DFT results

Q: What does HISS+SOC give for Ta2Ti2WRu3 in P4/mmm (4 + 4 superlattice)?
A: The V/N is 15.2 A^3/atom.

Task: estimate the r2SCAN meta-GGA result for CuRuAl2 in #123 (2 + 2 superlattice).
Answer: V/N 13.2 A^3/atom

Task: estimate the r2SCAN meta-GGA result for CdPbAsP in #81 (2 + 2 superlattice).
Answer: V/N 28.5 A^3/atom

Task: estimate the PET-OMat-S (machine-learned potential) result for SrLaCuSTe2 in #63.
Answer: V/N 28.5 A^3/atom